amorphous InGaZnO₄ generated with a cooling rate of 270 K/ps, O atom (bonded to 2 In, 1 Ga and 1 Zn; 3.76 Å from the defect) at an O vacancy holding two H (charge +2; as one H on metal and a hydroxyl; the missing O was bonded to 2 Ga and 1 Zn; nearest metals Ga at 1.8 Å, Zn at 1.9 Å, Ga at 2.4 Å, In at 2.8 Å and Zn at 3.6 Å)
functional: HSE06 on r2SCAN geometries
remark: such values missed their lab check; a learned potential made the glass; includes a lasting rearrangement of the glass
C_Q(¹⁷O): -3.22 MHz